Simulation summary

tetragonal FeCoPd6 (P4/mmm, No. 123), -1.5% isotropic strain within the (001) plane by r²SCAN => V/N 14.2 Å^3/atom